DFT-r2SCAN predicts that Ti5C2N3 in Immm, orthorhombic (under biaxial strain of +1.5% in the (001) plane) has a longest distance from Ti to its first shell of neighbours of 2.175 Å and a strain normal to the (001) plane of -0.723 %.
DFT-r2SCAN gives Ti8SiGeC4S2 in Imm2, orthorhombic (under 8 GPa pressure) a longest distance from Ti to its first shell of neighbours of 2.126 Å and a change in volume of -4.076 %.
DFT-r2SCAN predicts that HfTiCSi in Pm, monoclinic (under biaxial strain of +2% in the (100) plane) has a longest distance from Ti to its first shell of neighbours of 2.395 Å and a strain normal to the (100) plane of -1.018 %.
DFT-PBEsol predicts that TaCo6Ti5 in Cmmm, orthorhombic (under 20 GPa pressure) has a longest distance from Ti to its first shell of neighbours of 2.579 Å and a change in volume of -8.814 %.
DFT-PBEsol predicts that B19 TiAu martensite (under 5 GPa pressure) has a longest distance from Ti to its first shell of neighbours of 2.895 Å and a change in volume of -3.017 %.
DFT-r2SCAN gives TiNb4N5 in C2/m (at 3 GPa) a longest distance from Ti to its first shell of neighbours of 2.110 Å and a change in volume of -1.001 %.
DFT-PBEsol predicts that Ba3ZrTi2O9 in Amm2, orthorhombic (under biaxial strain of +0.5% in the (001) plane) has a longest distance from Ti to its first shell of neighbours of 2.042 Å and a strain normal to the (001) plane of -0.313 %.
DFT-HSE06 predicts that magnesium orthotitanate in Imma, orthorhombic (under biaxial strain of -2.4% in the (010) plane) has a longest distance from Ti to its first shell of neighbours of 1.871 Å and a strain normal to the (010) plane of 1.661 %.
DFT-r2SCAN predicts that Ta3W3Ti2 in Immm has a longest distance from Ti to its first shell of neighbours of 3.337 Å.
DFT-r2SCAN predicts that Zr2TiRh3 in Immm, orthorhombic (under uniaxial strain of +3% in the [001] direction) has a longest distance from Ti to its first shell of neighbours of 2.665 Å and a mean transverse strain of -0.900 %.
DFT-r2SCAN gives TiWO5 in Amm2, orthorhombic (under biaxial strain of -2% in the (010) plane) a longest distance from Ti to its first shell of neighbours of 1.998 Å and a strain normal to the (010) plane of 1.089 %.
DFT-r2SCAN gives Zr2TiMoN4 in P2/m (+3% biaxial strain in the (100) plane) a longest distance from Ti to its first shell of neighbours of 2.204 Å and a strain normal to the (100) plane of -2.339 %.
DFT-r2SCAN gives ordered Hf0.2Ti0.8N in Immm, orthorhombic (under uniaxial strain of +1% in the [010] direction) a longest distance from Ti to its first shell of neighbours of 2.196 Å and a mean transverse strain of -0.183 %.
DFT-HSE06 predicts that potassium tetratitanate in C2/m, monoclinic (under 4 GPa pressure) has a longest distance from Ti to its first shell of neighbours of 2.207 Å and a change in volume of -4.947 %.
DFT-r2SCAN predicts that h-TiAl2 (under 6 GPa pressure) has a longest distance from Ti to its first shell of neighbours of 2.939 Å and a change in volume of -4.555 %.
DFT-r2SCAN predicts that Ti5Pt in Cmmm, orthorhombic (under uniaxial strain of +2% in the [010] direction) has a longest distance from Ti to its first shell of neighbours of 3.415 Å and a mean transverse strain of -0.577 %.